Simulation summary

DFT-r2SCAN run on LaCu3P2 [C2/m, monoclinic], (100) surface, 6.6 Å film finished: electron work function = 3.05 eV